Simulation summary

Ta4CoP (P4/mcc), (101) surface, 5.7 Å film | DFT (PBEsol) | work function 4.22 eV
cubic VHf3C4 (Pm-3m) | r²SCAN+SOC | density of states N(E) averaged over approximately EF ± 0.4 eV 0.335 states/eV per atom
orthorhombic Al3W (Pmm2), point defect W_Al[0] (site 1 of 3), 32-atom cell, Al-rich growth conditions | optB86b-vdW (remark: doubtful: it includes the strain energy of another functional's geometry) | formation energy E_f 1.38 eV
cubic platinum(II,IV) oxide (Pm-3n) | LAK | density of states N(E) averaged over approximately EF ± 0.4 eV 0.613 states/eV per atom
tetragonal InAg2Y3(101) surface (P4/mmm), film thickness 6.8 Å | DFT (r2SCAN) | average nearest-neighbor distance 3.028 Å | distance between the top and bottom atomic planes of the slab 5.382 Å | separation of the closest pair of atoms 2.964 Å
hexagonal yttrium indium oxide (P6_3cm), point defect Mo_In, sublattice concentration 1/6 | r²SCAN+D3(BJ) | substitution energy 1.49 eV
ilmenite nickel titanate (R-3), point defect Hf_Ni, sublattice concentration 1/8 | DFT (PBEsol) (remark: not the ground state) | net spin magnetisation per cell 12 μB | maximum local spin moment 1.402 μB
niggliite (SnPt), point defect Na_Sn, sublattice concentration 1/16 | DFT (r2SCAN) | density of states N(E) averaged over approximately EF ± 0.4 eV 0.338 states/eV per atom
trigonal GaInSeTe (P3m1), point defect V_Se[0] (site 2 of 3), supercell of 36 atoms | mTASK | computed width of the largest electronic gap close to EF 0.902 eV | computed highest occupied to lowest unoccupied eigenvalue gap 0.902 eV
VMoB2 (Pmc21) | r²SCAN+SOC | density of states N(E) averaged over approximately EF ± 0.4 eV 0.445 states/eV per atom | formation energy referenced to the Pnma phases of VB and MoB -24.63 meV/atom
cubic GaAu2Mn (Fm-3m) | WC | density of states N(E) averaged over approximately EF ± 0.4 eV 0.421 states/eV per atom | degree of spin polarisation around EF -18.82 % | maximum local spin moment 3.867 μB
hexagonal InZnTi4O2 (P-6m2) | PBEsol+DMFT | maximum long-time d-shell magnetic moment in the paramagnetic phase 0.246 μB | largest instantaneous d-shell magnetic moment 1.639 μB